DFT results

| compound | space group | case | method | remark | result |
|---|---|---|---|---|---|
| O dangling bond (backed by one Si) with added F near the interface of SiO2 on Si(001) | - | a-SiO2 side of interface 1, d = 4.0 Å | r2SCAN | one site in one model; shallow levels aren't counted; a lower structure may be missing; the passivant doesn't stay bonded at the defect; the defect moves or rebonds away from this site | stable charge state q for EF = EV (Si) -1 e; thermodynamically stable charge state for EF at the Si CBM -2 e |
| initially bare Ir(100), after adsorbing 3.4 Cl per nm² | - | reaction Cl(g) → Cl(surface), 1.18 nm² cell | RPBE//r2SCAN+rVV10 | r2SCAN+rVV10 missed its lab check | average reaction energy from zero to this coverage -2.89 eV |
| Pd2Si (palladium silicide) | P-62m, no. 189 | vacancy-mediated indium diffusion, Pd-site substitutional–vacancy pair, vacancy also on the Pd site | optB86b-vdW on r2SCAN geometries | the same calculation in r2SCAN missed its lab check | activation energy for diffusion with a frozen-in vacancy concentration 1.05 eV |
| an O dangling bond (backed by one Al and one H) with added H near the interface of amorphous Al2O3 on monolayer WSe2 | - | 0.8 Å into the amorphous Al2O3 from interface 2 | HSE06+D3(BJ) | one site in one model; a lower structure may be missing; not checked against measurements | ΔE_rxn for passivation against H2 molecules at a mid-gap EF of monolayer WSe2 (negative exothermic) -1.05 eV |
| wurtzite gallium(III) nitride | P6_3mc, no. 186 | scandium-for-gallium substitution next to an oxygen-for-nitrogen substitution, ground-state structure at each charge state q | r2SCAN | not checked against measurements | ΔV_rel (q = +1, EF = EV) 6.0 Å3; relaxation volume ΔV_rel of the +1 charge state, Fermi energy at the conduction band edge 11.7 Å3; formation energy shift per percent of tensile biaxial (001) strain, q = +1, at EF = EV -179 meV/%; lowest slope of formation energy vs. tensile strain among defect orientations, uniaxial stress along [100], charge +1, Fermi level at the valence band maximum -66 meV/%; upper limit over orientations of the formation energy vs. tensile strain slope, uniaxial stress along [100], charge +1, Fermi energy at the valence band edge -49 meV/% |
| Cu1 Pd1 | Pm-3m, no. 221 | under [111] uniaxial tensile stress | r2SCAN | - | effective elastic modulus of the slowest sound wave at tensile strain ε = 5% 13.5 GPa; effective elastic modulus of the slowest sound wave at tensile strain ε = 7.5% 9.8 GPa |
| bilayer of α-In2Se3-type Ga2Te3 (fourfold side down) in AbBcA AcCbA stacking | - | registry given bottom first, anions in caps | optB86b-vdW | not checked against measurements; rough, as the gap is nearly or fully closed; a layer's own planes slip at some shifts, so it may keep its form only by symmetry | potential step ΔV (upper minus lower vacuum) -854.2 mV |
| heterobilayer with ZrS2 on top of polar CuInP2Se6 | - | (√3×√3)R30° on (1×1), polar layer strained to fit, with ZrS2 on its Cu-bearing face and its dipole pointing toward that face | HSE06 on r2SCAN+rVV10 geometries | not checked against measurements | E_VBM referred to the vacuum level above, at Γ after zone folding into the supercell BZ -6.075 eV; fraction of the VBM state localized on layer 1 from the bottom 100 %; fraction of the VBM state localized on layer 2 from the bottom 0.00 %; EC − E_vac,top at M (supercell folded Brillouin zone) -5.099 eV; projected weight of the lowest-energy conduction band state on layer 1 from the bottom 1 %; projected weight of the lowest-energy conduction band state on layer 2 from the bottom 99 % |
| Ga-site vacancy close to the interface of SiO2 on the polar Al0.25Ga0.75N faces | - | interface 2: N-polar Al0.25Ga0.75N(000-1) against SiO2, site 3.9 Å into Al0.25Ga0.75N with 4 N neighbours | HISS | one site in one model; the defect moves or rebonds away from this site; includes a wider rearrangement of the stack; not converged with the cell's size; the same calculation in HSE06 missed its lab check | effective correlation energy U_eff at charge state +3 0.90 eV |
| monoclinic hafnium dioxide | - | sulfur-for-oxygen substitution next to an aluminum-for-hafnium substitution, charge +3, at a 3-fold site of O, C1 symmetry, atom: the defect's S, with 2 O, 1 Al and 2 Hf as neighbours | r2SCAN | - | largest eigenvalue of the on-site force-constant matrix (all other atoms held fixed) 39.5 eV/Å²; on-site IFC (intermediate axis, other atoms fixed) 30.9 eV/Å²; lowest eigenvalue of the single-atom Hessian (all other atoms frozen) 18.9 eV/Å² |
| 4H-SiC(0001), with one OH on each top Si atom | - | ordered monolayer of the silanetriol C10H7F17O3Si (O-H* + R-Si(OH)3 → O-Si(OH)2R* + H2O, R = 1H,1H,2H,2H-perfluorodecyl), 2.44 molecules per nm², 1 per cell | rev-vdW-DF2 | on the hexagonally stacked one of this polytype's two terraces; the silanes aren't cross-linked | count of tail torsion angles in the gauche state 0 per cell; mean number of surface anchoring bonds 1 per molecule; d(Si_mol–O_surf) 1.63 Å |
| W(110)-(2×1) with 0.5 ML of O in threefold hollow sites | - | In atom (in C2H6In; bonded to 2 C, and to 3 W of the surface) of the adsorbed product of the step InMe3 → InMe2* + Me*, areal coverage of 0.88 per square nanometer | r2SCAN+rVV10 | the product may have lower forms | shortest In–C bond 2.17 Å; length of the longest indium–carbon bond 2.18 Å; shortest adsorbate–surface In–W distance 2.95 Å; longest In–W bond length to the surface 3.15 Å; height z (z = 0 at the top heavy atom of the adsorbate-free surface) 1.4 Å |
| first transition state in the aqueous cleavage of the Si-N bond of Si(NHSiH3)2(NH2)-NH2 (a cluster model of silicon nitride) by HO2⁻ (keeping its O-O bond) | - | 3 further explicit waters, etchant at 1 mol/L, associative path; at this point: Si-O forms | B3LYP-D4/C-PCM | - | Si–N(leaving group) distance 1.748 Å; imaginary-mode frequency νi (magnitude) 121 1/cm; forming Si–O bond distance 2.476 Å; angle between the forming bond and the leaving-group bond 80 deg |
| RuSi (ruthenium monosilicide) | Pm-3m, no. 221 | vacancy-mediated lanthanum diffusion, Si-site substitutional–vacancy pair, vacancy also on the Si site | optB86b-vdW on r2SCAN geometries | not checked against measurements; activation energies built on it missed their lab check | 3D migration barrier 1.41 eV; peak energy of the highest impurity–vacancy exchange step, measured from the most strongly bound impurity–vacancy pair 0.87 eV |
| ZrSiO4 (zirconium orthosilicate) | I4_1/amd, no. 141 | tungsten-for-silicon substitution, optimal growth conditions for doping, W at -0.04 eV and Si at -3.04 eV on a chemical-potential scale where the pure elements are 0 | r2SCAN with HSE06 band edges | not checked against measurements | defect formation energy at the valence band maximum (q = +2) -4.74 eV; defect formation energy at the valence band maximum (q = +1) -1.31 eV; defect formation energy at the valence band maximum (q = 0) 3.06 eV; defect formation energy at the valence band maximum (q = -1) 8.53 eV; defect formation energy at the valence band maximum (q = -2) 14.59 eV; defect formation energy at the valence band maximum (q = -3) 20.05 eV |
| Mn substituting for Cu at the Σ5 (310)[001] symmetric tilt grain boundary in θ-CuAl2 | - | number of solute atoms per unit GB area = 1.1 nm⁻² | LDA + Landauer transport | the same calculation in r2SCAN missed its lab check on pure metals' clean boundaries; may include another fault beside the boundary; the solute hardly binds there; the solute's site lies off the boundary plane; the functionals differ widely on the added resistance; what a magnetic solute adds depends strongly on the functional; the functionals differ on the solute's moment; may not be converged | specific resistance for spin-up electrons 1.05 fΩ m²; specific resistance for spin-down electrons 1.46 fΩ m² |
| o-Hf0.5Zr0.5O2 layer with a TiN(111) electrode on each side | - | Ti atom (bonded to 2 O at 1.97 to 2.16 Å, 2 N at 1.99 to 2.05 Å and 1 F at 2.22 Å; bonded to the added F; in the electrode's outer plane that the polarization points towards) at F on O's site (1.1 Å outside the electrode's outer plane that the polarization points towards) in a stack | r2SCAN | one small model of the interface; includes a wider rearrangement of the stack; atoms move off their sites; the stack's own moments are left out | Bader charge on Ti in the ground state 1.48 e |
| splitting of N2H4* into 2 NH2* on the ruthenium (10-15) facet bearing an acetylacetonate (acac) adlayer of 1.8 ligands per nm² | - | 1.69 nm² cell, acac: acetylacetonate | r2SCAN+rVV10//rev-vdW-DF2 | the same calculation in rev-vdW-DF2 missed its lab check on clean surfaces' barriers | reaction barrier measured from the adsorbed reactant 0.53 eV; reverse barrier height, Eb,rev, from products at infinite separation on the surface 2.82 eV |
| initially clean Al(110) surface with F at a coverage of 17.8 × 10¹⁴ cm⁻² | - | recoil ejection of F from the surface, primary knock-on atom F in the topmost position, 2 F–Al bonds to the slab, directed along the normal toward vacuum, 0.90 nm² cell, 0 K | r2SCAN+rVV10 on r2SCAN geometries | the same calculation in r2SCAN missed its lab check on differences between elements' cohesive energies | unrelaxed binding energy of F (cost of removal as a neutral atom, all atoms fixed) 8.02 eV |
| amorphous In-Ga-Zn oxide (In:Ga:Zn = 3:2:1) | - | In atom (bonded to 5 O; 3.56 Å from the defect) at interstitial H (charge -1; as a hydroxyl; nearest metals Ga at 2.4 Å, In at 2.5 Å, In at 2.8 Å, In at 3.0 Å and In at 3.6 Å) | LAK on r2SCAN geometries | such values missed their lab check, which had only other elements; a learned potential made the glass; it may ionize in a larger cell; metals trap two of the electrons, and in HSE06 such forms are almost never as stable as charge +1 | quadrupole coupling constant C_Q of ¹¹⁵In -211 MHz |
| amorphous InGaZnO4 | - | reaction Ga-O + NH3 → Ga-NH2 + H-O of one molecule with one Ga-O bond, at one 2 Å bond picked for a low transition state, with the attacked Ga bonded to 5 O, and the leaving O to 2 Ga and 2 In at angles of 93°, 100° and 121° to the bond | r2SCAN+rVV10 | this method missed its lab check on reaction energies; a learned potential made the glass; other bonds change too; the search is unsure in glasses with a metal; the attacked bond doesn't fully break | Gibbs free energy of reaction at 25 °C with each gas at 1 bar 0.69 eV; Gibbs free energy of reaction at 400 °C with each gas at 1 bar 1.31 eV; Gibbs free energy of reaction at 900 °C with each gas at 1 bar 2.09 eV |
| clean Co(0001) | - | ordered monolayer of the carboxylic acid C12H22O2 (R-COOH → RCOO* + ½ H2, R = undec-10-enyl), packing density 5.44 molecules/nm², 2 per supercell | rev-vdW-DF2 | this kind of calculation missed its lab check | d_SAM (top uncoated-surface atom to top adsorbate atom, excl. H) 15.6 Å |
| CH3 adsorbed on Al-terminated Al3Ti(110) precovered with 17.9 Ti per nm² | - | 1.4 nm² cell | optB88-vdW//rev-vdW-DF2 | the same calculation in rev-vdW-DF2 missed its lab check on clean surfaces; the program warned about an electronic state | adsorption energy, with more negative values meaning stronger binding -3.02 eV; change in adsorption energy relative to the clean surface (positive = weaker binding) -1.07 eV |
| a regular Al-O bond near the interface of Al2O3 on As-terminated In0.5Ga0.5As(001) | - | 1.0 Å into the amorphous Al2O3 from interface 1, the upper As-terminated (001) face of In0.5Ga0.5As against Al2O3, total charge 0, reaction: Al-O + NH3 → Al-NH2 + H-O | r2SCAN+rVV10 | one path at one site in one model; the bonds that change differ from those named; an end point may not be fully relaxed; the products have a lower arrangement; not checked against measurements | relative energy of the final state (zero: separated neutral site and NH3 gas molecule) 1.58 eV |
| isolated slab with 6 metal-atom layers built from bulk P42/nmc Hf0.5Zr0.5O2 in the (101) orientation | - | hkl in the 3.6 × 3.6 × 5.2 Å setting, alternating-plane Hf/Zr ordering, unpassivated, 1 Ca-substituted Hf sites and 1 O vacancy per 45 Å² cell, dopants in the second cation layer | r2SCAN+rVV10 | not checked against measurements; the doped film is only metastable | mean change on doping in the bond vectors of cation layer 1, counted from the face near the dopants 0.52 Å; mean change on doping in the bond vectors of cation layer 2, counted from the face near the dopants 0.35 Å; mean change on doping in the bond vectors of cation layer 3, counted from the face near the dopants 0.13 Å; mean change on doping in the bond vectors of cation layer 4, counted from the face near the dopants 0.05 Å; mean change on doping in the bond vectors of cation layer 5, counted from the face near the dopants 0.02 Å; mean change on doping in the bond vectors of cation layer 6, counted from the face near the dopants 0.01 Å |
| CH3OH* dissociation to CH3O* + H* on Cl/Rh(211) with 5.6 Cl atoms/nm² | - | surface cell area 1.07 nm² | optB88-vdW//rev-vdW-DF2 | the same calculation in rev-vdW-DF2 missed its lab check on clean surfaces' barriers | reaction barrier measured from the adsorbed reactant 0.99 eV; reverse barrier height, Eb,rev, from products at infinite separation on the surface 0.60 eV; transition-state destabilisation relative to the clean surface, both energies referenced to the gas (positive = less stable) 0.43 eV |
| clean Mo(110) | - | ordered monolayer of the alcohol C8H18O (R-OH → RO* + ½ H2, R = octyl) | rev-vdW-DF2 | not checked against measurements; a small difference, which magnifies errors | ΔE per added molecule (3.58 → 4.09 molecules/nm², ΔE < 0 favorable) -2.1 eV; ΔE per added molecule (4.09 → 4.77 molecules/nm², ΔE < 0 favorable) -1.9 eV |
| surface step Si2H6* + Cl* → SiH3SiH2* + HCl* on the Si-terminated Mo3Si(110) surface carrying 8.9 preadsorbed Cl per nm² | - | surface cell area 1.35 nm² | harmonic transition-state theory on RPBE//rev-vdW-DF2 | the layer rearranges into a higher form than its reference, and a lower one may exist; the barrier may be too high, as the path starts above the reactants' lowest state; the surface itself rearranges | log10 of the reverse rate coefficient in s⁻¹ per surface site at 300 °C, for unit coverages of the reacting species -5.1 |
| hydroxylated α-Al2O3(1-102), with 4.1 terminal OH and 4.1 bridging OH per nm² | - | band of the O-H stretch of hydrogen-bonded OH bonded to three Al (4 modes per cell) at the reacting site before the step O-H* + HfCl4 → O-HfCl3* + HCl, 1.2 nm² cell | r2SCAN+rVV10 | such values missed their lab check in r2SCAN+rVV10 | intensity-weighted mean harmonic frequency 2860 1/cm; vibrational wavenumber in the harmonic approximation with hydrogen exchanged for deuterium 2090 1/cm |
| AlN(10-10) with OH and H coadsorbed one per site on all first-layer Al and N atoms respectively | - | band of the Al-O stretch of OH bonded to Al (mixed with the bend of OH bonded to Al; motion of the slab's own bonds; 4 modes per cell) at the reacting site before the step O-H* + MoO2Cl2 → O-MoO2Cl* + HCl, cell area 0.9 nm² | rev-vdW-DF2 | - | intensity-weighted mean harmonic frequency 762 1/cm |
| an O vacancy with added N near the interface of amorphous HfO2 on amorphous InGa3Zn2O8 | - | 1.4 Å into the amorphous InGa3Zn2O8 from interface 1 | HSE06 | one site in one model; the passivant doesn't stay bonded at the defect; its depth differs with its charge | net spin magnetic moment in charge state +4 1 Bohr magnetons; minimum bond length at the N atom (N–O bond), charge state +4 1.160 Å; atomic charge of N in the intrinsic atomic orbital basis, charge state +4 0.13 e; Hirshfeld spin moment of the N atom carrying the most spin, charge state +4 0.61 Bohr magnetons |
| TiSi2 (titanium disilicide) | Cmcm, no. 63 | sulfur interstitial, lowest-energy site, S referenced to H2S with H2 as by-product | RPBE on rescaled r2SCAN geometries | not checked against measurements | solution energy without ZPE correction 4.95 eV; ΔE_sol (with r2SCAN ZPE correction) 4.89 eV |